DFT results

r²SCAN+U predicts that Y7Cu16NbO32 [C2, #5] has a calculated bandgap of 0.1 eV.

DFT (r2SCAN) gives Ca4MgAu [F-43m, #216] an elastic shear modulus of 12 GPa and a tensile modulus of 31 GPa.

r²SCAN+rVV10 predicts that the ZnAl2Se2S2(100) surface [C2, #5] has a surface energy γ of 0.7 J/m².

DFT (r2SCAN) predicts that Hf2GeSb3 [P-4m2, #115] has an α_V/3 at 300 K (r2SCAN, full QHA) of 11.9 ppm/°C and a fraction of the positive contribution to thermal expansion canceled by modes with negative Grüneisen parameters at 300 K (r2SCAN) of 0.00 %.

DD-RSH-CAM with spin-orbit coupling predicts that AgZn2GaS4 [I-42m, #121] has a calculated smallest vertical gap relative to the band gap E_g, both from DD-RSH-CAM of 0.00 eV.

r²SCAN+U gives Li4Mn3Ti2O10 [P-1, #2] an atomic volume of 10 A^3/atom.

the study of a defect (r²SCAN, against HSE06's band edges, with one trapped carrier's self-interaction removed) predicts that Ga on Ge's site in Ge3N4 [P31c] has a defect formation enthalpy at mid-gap E_F under the growth conditions most favourable to the defect of 0.96 eV.

r²SCAN, against HSE06's band edges predicts that a Pd interstitial in Sc3RhO6 [R-3, #148] has a donor depth below E_c of 2.05 eV and a deepest defect level measured from the nearest band edge of 1.80 eV.

optB86b-vdW predicts that Bi3Te4 [R-3m, #166] has a ΔH_f of -0.2 eV atom⁻¹.

the study of a defect (r²SCAN+rVV10, against HSE06's band edges) predicts that an As self-interstitial in Bi4As2S3 [P-3m1, #164] has a defect formation enthalpy at mid-gap E_F under the growth conditions most favourable to the defect of 0.03 eV and a formation energy of the interstitial with the Fermi level at midgap, referenced to the pure element of 0.03 eV.

DFT (r2SCAN) gives the dilute limit of V doping in TaNb2W2 [Cmcm, #63] a solution energy of V of -0.08 eV, an enthalpy of dissolution per V atom at saturation of 0.15 eV and a change in supercell volume due to one V atom of -0.7 Å3.

r²SCAN+rVV10 predicts that rock-salt SnAs [Fm-3m, #225] (remark: with most of the surface rearranged) has an elongation of the Wulff shape of 1, an equilibrium crystal shape (ECS) flatness of 1, a fraction of the Wulff shape covered by the predominant {hkl} family of 68 %, a weighted surface energy of the Wulff shape of 0.535 J/m², a nanoparticle formation energy (size 5 nm) of 0.013 eV atom⁻¹ and a sphericity (Wulff construction) of 0.92.

r²SCAN+rVV10 gives the CdZnGa4S8(102) surface [P-4, #81] a surface energy γ of 0.8 J/m².

DFT (r2SCAN) predicts that the (021) surface of Ca2Rh4PtB4 [Fmmm] has a surface energy γ of 1.9 J/m².

the study of doping limits (r²SCAN+rVV10, against HSE06's band edges) predicts that chalcopyrite CuBSe2 [I-42d] has an n-type dopability limit below the conduction-band minimum (CBM) of 1.83 eV and a p-type pinning energy relative to the VBM of -1.02 eV.

DFT (r2SCAN) predicts that the (10-14) surface of CaZrAs2 [R-3m] has a surface energy γ of 0.6 J/m².

B3LYP predicts that Ca7Zn24GeO32 [P1] has a calculated bandgap of 2.0 eV.

hybrid DFT (HSE06) predicts that Ca2HoTaO6 [P21/c] (remark: 4f levels left out) has a calculated direct band gap of 5.75 eV and a calculated fundamental gap including spin–orbit effects of 5.64 eV.

G0W0 from r²SCAN (with r²SCAN's spin-orbit coupling added) gives CdBeTe2 [I-42d, #122] a calculated direct QP gap (G₀W₀+SOC) of 2.76 eV and a calculated offset of the smallest direct gap above the band gap in G0W0 with SOC of 0.00 eV.

DFT (r2SCAN) predicts that HfTiSb [Pnma, #62] has a largest site-resolved magnetic moment of 0.56 μ_B, a saturation magnetization of 0.00 T, a modulus of the electron spin polarization P(E_F) of 0.00 % and an E(lowest non-FM order) − E(FM) of -6 meV per magnetic atom.

hybrid DFT (HSE06) predicts that VO(SeO3) [P21/c, #14] has a calculated direct band gap of 3.84 eV, a density ρ of 3.98 g cm⁻³ and an energy relative to the most stable decomposition products of 0 meV/atom.

DFT (PBEsol) predicts that the (101) surface of V2Cr2C3 [C2/m] (no spin) has a surface energy γ of 2.4 J/m².

DFT (r2SCAN) gives the BaCa2In6O12(11-21) surface [P-6, #174] a surface energy γ of 1.3 J/m².

DFT (r2SCAN) predicts that half-Heusler LiZnAs [F-43m] has a bulk modulus of 61 GPa.